According to rev-vdW-DF2//r2SCAN+rVV10, the etch reaction BaF2(s) + PMe3(g) → BaF2(PMe3)(g) of crystalline BaF2 (Fm-3m) (remark: only r2SCAN+rVV10 has a lab check's verdict) has an overall reaction energy per atom removed of 3.11 eV. At the r2SCAN+rVV10 level, RuCp2 adsorbed on TiN(111), with a full layer of F in the places of the next N (undissociated, 1.08 molecules/nm²) (remark: an idealized termination) shows a net Bader charge on the adsorbate of 0.02 e and a work function change on adsorption of -0.05 eV. According to r2SCAN ΔSCF on r2SCAN+rVV10 geometries, a C atom (bonded to 2 H, N and C) of intact adsorbed EtNH2 on clean (110)-oriented RuAl surface (adsorbed at an areal density of 1.00/nm²) (remark: its lab check passed, but had no case like this) has a core-level C 1s binding energy (from the Fermi level, calibrated to one measured line) of 286.28 eV. According to r2SCAN with a full core hole, an O atom (neighbours Ga at 1.79 Å (which has 4 O), Ga at 1.84 Å (4 O), Ga at 1.93 Å (5 O); 2.23 Å from the defect) at an O vacancy (charge +2; the missing O was bonded to 3 Ga; nearest metals Ga at 2.4 Å, Ga at 2.7 Å, Ga at 2.9 Å, Ga at 3.3 Å and Ga at 3.5 Å) in amorphous indium gallium zinc oxide with an atomic ratio of In:Ga:Zn = 1:4:1 (remark: such values missed their lab check; a learned potential made the glass) has a shift of the onset of the O K-edge absorption (relative to the same atom without the defect) of 0.41 eV and a shift of the centroid of the O K-edge absorption (relative to the same atom without the defect) of 0.15 eV. According to rev-vdW-DF2//r2SCAN+rVV10, the ligand transfer F* + PCl3 → Cl* + PFCl2, which hands Cl to a top Hf atom (originally bonded to 5 F and 3 O) on F-covered monoclinic HfO2(-111), 18.3 F atoms/nm² (1.31 nm² surface cell) (remark: r2SCAN+rVV10 missed its lab check on barriers; a lower path may exist; other bonds change too; the product has a lower form; the starting site has a lower form; the surface is metastable, as it has a lower form) has an overall barrier (largest rise from any state to a later one, desorption included) of 1.35 eV. At the hybrid DFT (HSE06) level, an As dangling bond (backed by two Ga and one As) with added F near the interface of Al2O3 on As-terminated GaAs(001) (1.2 Å into GaAs from its As-terminated (001) underside, which forms interface 2 with Al2O3) (remark: one site in one model; the passivant doesn't stay bonded at the defect; the defect moves or rebonds away from this site) shows a net spin moment (charge state -1) of 1 μB, a length of the F atom's shortest bond, to Al (charge state -1) of 1.787 Å, an intrinsic atomic orbital (IAO) charge of the F atom (charge state -1) of -0.51 e and a largest Hirshfeld spin of one atom, on As (charge state -1) of 0.57 μB. According to RPBE, diffusion of the pair of substitutional Ni and a vacancy on Al sites in bulk CsCl-type IrAl (remark: not checked against measurements) has a migration barrier of 2.70 eV. At the DFT (r2SCAN) level, an O atom (bonded to 2 In and 1 Zn; 2.97 Å from the defect) at an O vacancy holding one H (charge +1; as H on metal; the missing O was bonded to 2 In and 1 Zn; nearest metals In at 2.0 Å, Zn at 2.1 Å, In at 2.1 Å, Zn at 2.9 Å and Ga at 3.6 Å) in amorphous indium gallium zinc oxide with an atomic ratio of In:Ga:Zn = 2:1:2 (remark: such values missed their lab check; a learned potential made the glass) shows a quadrupole coupling C_Q of ¹⁷O of 5.07 MHz and a field-gradient asymmetry η of 0.32. At the rev-vdW-DF2//r2SCAN+rVV10 level, the reaction O-H* + (O)2TiCl2* → (O)3TiCl* + HCl (later ligand exchange; following O-H* + TiCl4 → O-TiCl3* + HCl and then O-H* + O-TiCl3* → (O)2TiCl2* + HCl; the grafted Ti is bonded to two O and one OH of the surface) on α-Al2O3(0001), hydroxylated, 15.3 bridging OH groups/nm² (1.37 nm² surface cell) (remark: not checked against measurements) shows a reaction energy (to the separated products) of 0.98 eV. At the harmonic transition-state theory on r2SCAN+rVV10//rev-vdW-DF2 level, the reaction Ru(chd)(CO)3* → Ru(cyclo[CH2CHCHCHCHCH])(CO)3* + H* on Ru(10-11) (chd: 1,3-cyclohexadiene) (remark: the same calculation in rev-vdW-DF2 missed its lab check on barriers; an adsorbate's ring lies on the surface, and has nearly left its metal) shows a log10 of the backward rate constant in s⁻¹ (300 °C, per site at unit coverages) of 2.3. According to DFT (r2SCAN), rock salt Al0.67Sc0.33N with As on 8.33% of the anion sites (0 GPa, Al32Sc16N44As4 quasirandom supercell, single configuration) (remark: the same calculation in r2SCAN+rVV10 missed its lab check) has an energy relative to the wurtzite phase of 281.2 meV per formula unit. According to r2SCAN+rVV10 on rev-vdW-DF2 geometries, an ordered monolayer of the sulfonic acid C4H10O3S (R-SO3H → RSO3* + H*, R = butyl, H* on a surface anion) on bare tetragonal SrTiO3(001), SrO-ended (4.95 molecules per nm², 3 per cell) (remark: this kind of calculation missed its lab check; such changes were mostly too negative) has a change in work function on coating (the step in the vacuum level, with no band bending) of 2.15 eV. According to r2SCAN + one-dimensional multiphonon theory with HSE06 coupling, In on Si's site next to interstitial Cr in diamond cubic Si (Fd-3m) (net spin 4 μB at charge +1 and 5 μB at charge 0) (remark: from an extrapolated curve; other routes probably dominate; such values missed their lab check badly, and real capture can be far faster) has a direct multiphonon capture cross-section at 300 K (hole capture at charge 0) of 7.1e-16 cm². At the DFT (r2SCAN) level, an In atom (bonded to 5 O at 2.06 to 2.45 Å) in amorphous In-Ga-Zn oxide (In:Ga:Zn = 10:1:1) (defect-free, quenched sample 6) (remark: such values missed their lab check, which had only other elements; a learned potential made the glass) shows a quadrupole coupling C_Q of ¹¹⁵In of 151 MHz and a field-gradient asymmetry η of 0.71. According to DFT (r2SCAN), substitutional boron next to substitutional antimony in Ge (at the measured lattice, charge 0, C3v symmetry, atom: the defect's B, with 3 Ge and 1 Sb as neighbours) has an on-site force constant (stiffest axis, with all other atoms held) of 11.4 eV/Å², an on-site force constant (middle axis, with all other atoms held) of 11.4 eV/Å² and an on-site force constant (softest axis, with all other atoms held) of 9.50 eV/Å². At the DFT (r2SCAN) level, S on C's site with added H near the interface of SiO2 on 4H-SiC(11-20) (2.2 Å into the 4H-SiC from interface 1) (remark: one site in one model; shallow levels aren't counted) shows a stable charge with the Fermi level at the VBM of 4H-SiC of 1 e and a stable charge with the Fermi level at the CBM of 4H-SiC of -1 e. According to DFT (r2SCAN), Ru on Zn's site in wurtzite ZnO (P63mc) (net spin 4 μB at charge +2 and 5 μB at charge +1, in a metastable form at charge +2) (remark: one vibration describes it poorly; such values missed their lab check) has an effective phonon energy (charge +2, along the +2/+1 configuration coordinate) of 38 meV and an effective phonon energy (charge +1, along the +2/+1 configuration coordinate) of 37 meV. According to DFT (r2SCAN), an In atom (neighbours O at 2.03, 2.18, 2.19, 2.20, 2.23 and 2.28 Å; nearest metal Ga at 3.11 Å; 4.41 Å from the defect) at an O vacancy with one H 3.7 Å away (charge 0; as H on metal; the missing O was bonded to 2 In and 1 Ga; the metals nearest to the vacant site are In at 2.0 Å, Zn at 2.2 Å, Zn at 2.6 Å, Zn at 2.7 Å and Ga at 2.9 Å) in amorphous InGaZnO4 generated with a cooling rate of 270 K/ps (remark: a learned potential made the glass; it may ionize in a larger cell) has a net s spin on the atom (in its PAW sphere) of 0.004 electrons, a net p spin on the atom (in its PAW sphere) of 0.002 electrons and a net d spin on the atom (in its PAW sphere) of 0.001 electrons. At the DFT (r2SCAN) level, a free-standing 2.31 nm thick (111) film of TiAl (P4/mmm) (indices of the four-atom cell, 10 atomic layers, 300 K, current along [11-2]) (remark: not checked against measurements; a lower magnetic state may have been missed; magnetic here, unlike the bulk, perhaps spuriously; functionals differ widely on its moments) shows a ballistic conductance per width (Fermi level shifted by -0.2 eV) of 13.5 G₀/nm, a ballistic conductance per width (Fermi level shifted by -0.1 eV) of 14.1 G₀/nm, a ballistic conductance per width (Fermi level shifted by +0.1 eV) of 14.5 G₀/nm and a ballistic conductance per width (Fermi level shifted by +0.2 eV) of 14.6 G₀/nm. According to hybrid DFT (HSE06), N on O's site in ZrSiO4 (I41/amd) (net spin 1 μB at charge +2 and 0 μB at charge +1, in a metastable form at charge +2) (remark: one charge is never the lowest (negative U); the same atoms are lower as another defect; such values missed their lab check) has an emission width at 0 K (electron capture at charge +2) of 0.67 eV. At the r2SCAN molecular dynamics level, the recoil ejection of O from the surface of bare hexagonal La2O3(0001) (kick along the outward normal to the O atom, which has 3 O-La bonds to the surface and is outermost, 1.20 nm² cell at 0 K) (remark: not checked against measurements) shows a threshold recoil energy of 10.1 eV and a ratio of the threshold recoil energy to the frozen-atom removal energy of 1.04. At the PBEsol on HSE06 geometries level, ruthenium in an interstitial position in 4H-SiC (4H polytype, charge -1, spin 1/2, about C1 symmetry, nucleus: C with 4 Si at 1.80 to 2.02 Å and 1 Ru at 2.17 Å, 2.17 Å from the atom with the most spin) shows an isotropic ¹³C hyperfine coupling a of 1.69 MHz, an axial ¹³C hyperfine coupling b (A∥ = a + 2b) of 4.30 MHz and a net spin on the atom (in its Voronoi cell) of 0.048 electrons. At the r2SCAN on HSE06 geometries level, gold substituting for gallium in GaN (charge 0, spin 1, about Cs symmetry, nucleus: N with 3 Ga at 1.88 to 1.93 Å and 1 Au at 2.12 Å, 2.12 Å from the atom with the most spin, mean of 2 alike) (remark: the ground state is unsure) shows a quadrupole coupling eQVzz/h of ¹⁴N of 0.88 MHz and a net spin on the atom (in its Voronoi cell) of 0.165 electrons. According to CCSD(T) with measured sublimation enthalpies, the reaction Mo((CH3)3CN)2Cl2(g) + 3/2 CH3OH(g) → Mo(s) + 2 CH3C(CH3)NH(g) + 3/2 CO(g) + 2 CH4(g) + 2 HCl(g) has a reaction enthalpy at 298 K of 1.60 eV. At the DD-RSH-CAM level, rhenium substituting for aluminum in InAl7N8 (No. 8) (alloy with ordered site occupancy, 4b crystallographic site with 4 adjacent nitrogen atoms, 1.90 Å away on average) (remark: spin-orbit coupling matters here, and is left out; less sure for a partly filled d or f shell) shows a transition level above valence band (+1/0) of 3.64 eV, a transition level below conduction band (+1/0) of 1.58 eV, a transition level above valence band (0/-1) of 4.13 eV and a transition level below conduction band (0/-1) of 1.08 eV. At the r2SCAN+rVV10 level, a 6-atom Zn cluster on a free monolayer of MoS2, with one top S in 16 missing (unreacted with the surface) (remark: this method missed its lab check; only one of the forms has an atom in the vacancy; a larger cell may hold a lower, longer shape) shows an energy of the heaped or upright form less the flat-lying form of -1.21 eV. At the DFT (PBEsol) level, the band of the bend of OH bonded to Si (mixed with the Si-O stretch of OH bonded to Si; motion of the slab's own bonds; the higher in wavenumber of 2 such; one mode per cell) at the reacting site before the step O-HfCl3* + glycol → O-HfCl2(OCH2CH2OH)* + HCl (earlier: HfCl4 binds at O-H and loses Cl as HCl) on low-cristobalite SiO2(101) (single-silanol coverage: 4.9 nm⁻²) (cell area 1.6 nm²) (remark: such values missed their lab check in r2SCAN+rVV10) shows a harmonic wavenumber of 982 cm-1. According to r2SCAN molecular dynamics, the recoil ejection of Br from the surface of pristine Al(110) after an uptake of 1.1 Br atoms nm⁻² (kick along the outward normal to the Br atom, which has 1 Br-Al bond to the surface and is outermost, 0.90 nm² cell at 0 K, one trajectory after a recoil of 3.392 eV, the departing fragment being the kicked atoms with any ligands that hung on them, less any that have broken away) has a magnetic moment within the departing fragment's atomic spheres (at 21.43 fs) of 0.00 μB, a magnetic moment within the departing fragment's atomic spheres (at 40.32 fs) of 0.00 μB, a magnetic moment within the departing fragment's atomic spheres (at 67.59 fs) of 0.00 μB, a magnetic moment within the departing fragment's atomic spheres (at 121.31 fs) of 0.00 μB, a magnetic moment within the departing fragment's atomic spheres (at 156.3 fs) of 0.00 μB and a magnetic moment within the departing fragment's atomic spheres (at 210.84 fs) of 0.00 μB. At the HSE06 on r2SCAN geometries level, an O atom (bonded to 3 Ga and 1 Zn; 3.23 Å from the defect) at interstitial H (charge +1; as a hydroxyl; nearest metals Ga at 2.3 Å, Ga at 2.8 Å, Ga at 2.9 Å, Zn at 2.9 Å and Ga at 3.1 Å) in amorphous Ga-Zn-O with Ga:Zn = 5:1 (remark: such values missed their lab check; a learned potential made the glass) shows a quadrupole coupling C_Q of ¹⁷O of -2.45 MHz. At the r2SCAN+rVV10 level, the removal of one surface atom as TiO2(g) on C54-type TiSi2(001), clean and reconstructed, after O adsorption at 5.1 nm⁻² (1.57 nm² surface cell) (remark: not checked against measurements; a rebuilt layer, which a real surface needn't reach; an upper bound) shows a removal energy (at the easiest site found, with any ligands taken from the surface) of 7.59 eV. At the r2SCAN+rVV10 level, a free-standing (100) slab of polar orthorhombic (Pca21) ZrO2 with 6 cation layers (polar axis c, 1×2 cell, bare, doped with 1 La for Zr and 1 F for O per 51 Å² cell, dopants in the middle layers) (remark: not checked against measurements) shows a shortest distance from La to F of 2.31 Å and a mean change in the bond vectors far from the dopants of 0.04 Å. At the DFT (LDA) level, perovskite SrZrO3 with 1 Ga and 1 Ta both substituting for Zr per 8 formula units (minimum-energy arrangement found, unstressed, SG P-1, axes of the pseudocubic cell labeled a ≤ b ≤ c, single domain, T = 0 K, fixed strain) (remark: not checked against measurements) shows a permittivity between fields of ±1 MV/cm (along c) of 39.6, a polarization induced by 1 MV/cm (along c) of 3.42 μC/cm² and an energy density stored at 1 MV/cm (along c) of 1.70 J/cm³.